We ran transition-state theory on r²SCAN+rVV10 on isopropoxodimethylaluminium adsorbed on a full inhibitor layer of bis(dimethylamino)dimethylsilane (bound by SiMe2(NMe2)2 + H* → SiC4H12N* + C2H7N; 2.1 per nm²) on amorphous SiO2 with 4.1 OH per nm² (1.45 nm² cell) (remark: not checked against measurements; one patch of a glass that a learned potential made; the slab has a lower form; with estimated vibrations) and found that its Arrhenius activation energy of molecular desorption (250 °C) is 1.34 eV, its log10 of the prefactor of molecular desorption in s⁻¹ (250 °C) is 20.6, its log10 of the rate constant of molecular desorption in s⁻¹ (150 °C) is 4.6, its log10 of the rate constant of molecular desorption in s⁻¹ (250 °C) is 7.7 and its log10 of the rate constant of molecular desorption in s⁻¹ (350 °C) is 9.7.
We ran transition-state theory on ωB97M-V//r²SCAN+rVV10 on Si3H8 adsorbed on a-Al<sub>2</sub>O<sub>3</sub> with a surface OH coverage of 7.2 per nm² (1.11 nm² surface unit cell) (remark: not checked against measurements; includes a surface proton's move; one patch of a glass that a learned potential made; the slab has a lower form) and found that its Arrhenius activation energy of molecular desorption (250 °C) is 0.82 eV, its log10 of the rate constant of molecular desorption in s⁻¹ (150 °C) is 7.5, its log10 of the rate constant of molecular desorption in s⁻¹ (250 °C) is 9.4, its log10 of the rate constant of molecular desorption in s⁻¹ (350 °C) is 10.7 and its log10 of the rate constant of molecular desorption in s⁻¹ (450 °C) is 11.5.
When Mo(CO)6 adsorbed on a full inhibitor layer of butyltrihydroxysilane (bound by Si(nBu)(OH)3 → SiC4H11O3* + ½ H2; 5.4 per nm²), less one molecule per cell, on W (110), bare (1.48 nm² surface unit cell) is calculated with transition-state theory on optB88-vdW//r²SCAN+rVV10 (remark: not checked against measurements; the reference layer relaxed to a lower form; with estimated vibrations), the Arrhenius activation energy of molecular desorption (250 °C) is 0.66 eV, the log10 of the rate constant of molecular desorption in s⁻¹ (150 °C) is 8.6, the log10 of the rate constant of molecular desorption in s⁻¹ (250 °C) is 10.1 and the log10 of the rate constant of molecular desorption in s⁻¹ (350 °C) is 11.1.
When Mo(CO)6 adsorbed on a full inhibitor layer of hexafluoroacetylacetone (enol) (bound by Hhfac + NH2* → C5HO2F6* + NH3; 1.7 per nm²), less one molecule per cell, on a-Si<sub>3</sub>N<sub>4</sub> slab terminated by NH<sub>2</sub> (4.3 nm⁻²) and NH (4.3 nm⁻²) (1.16 nm² surface unit cell) is calculated with transition-state theory on HSE06-D3(BJ)//r²SCAN+rVV10 (remark: not checked against measurements; one patch of a glass that a learned potential made; the slab has a lower form; with estimated vibrations), the Arrhenius activation energy of molecular desorption (250 °C) is 0.62 eV, the log10 of the rate constant of molecular desorption in s⁻¹ (150 °C) is 9.0, the log10 of the rate constant of molecular desorption in s⁻¹ (250 °C) is 10.4 and the log10 of the rate constant of molecular desorption in s⁻¹ (350 °C) is 11.4.